DFT results

When a Si dangling bond (backed by three N) near the interface of Si3N4 on GaN(1-100) (4.5 Å into the amorphous Si3N4 from interface 1, total charge 0, reaction: Si• + H2 → Si-H + H) is calculated with LC-ωPBE (remark: one path at one site in one model; not checked against measurements), the total-energy change from separated reactants to separated products is 0.60 eV.
We ran HISS on a Si DB with three Si nearest neighbours near the interface of Si(001)/SiO₂/HfO₂ (0.6 Å into the Si from interface 4, the lower (001) face of Si against SiO2, total charge 0, reaction: Si• + H2 → Si-H + H) (remark: one path at one site in one model; an end point may not be fully relaxed; the same calculation in HSE06 missed its lab check) and found that its total-energy change from separated reactants to separated products is 1.15 eV.
We ran HISS on a Si dangling bond (backed by two Si and one Ge, a centre of the Pb family) near the interface of SiO2 on Si0.75Ge0.25(001) strained to Si (0.9 Å into the Si0.75Ge0.25 from interface 1, total charge 0, reaction: Si• + HF → Si-F + H) (remark: one path at one site in one model; not checked against measurements) and found that its total-energy change from separated reactants to separated products is 0.21 eV.
We ran DFT-HSE06 on a Ge dangling bond (backed by three Ge) near the interface of GeO2 on Ge(001) (1.5 Å into the Ge from interface 2, total charge 0, reaction: Ge• + H2 → Ge-H + H) (remark: one path at one site in one model; not checked against measurements) and found that its total-energy change from separated reactants to separated products is 1.45 eV.
When a silicon dangling bond back-bonded to three oxygen atoms near the interface of SiO₂ with Si(110) (4.3 Å into the amorphous SiO2 from interface 2, total charge 0, reaction: Si• + HCl → Si-Cl + H) is calculated with RPBE (remark: one path at one site in one model; not checked against measurements), the total-energy change from separated reactants to separated products is 0.53 eV.
We ran DFT-HSE06 on DB_As (back bonds to two Ga) near the interface between Al₂O₃ and (001)-oriented GaAs with As termination (0.7 Å into the GaAs from interface 1, the upper As-terminated (001) face of GaAs against Al2O3, total charge 0, reaction: As• + H2 → As-H + H) (remark: one path at one site in one model; not checked against measurements) and found that its total-energy change from separated reactants to separated products is 1.69 eV.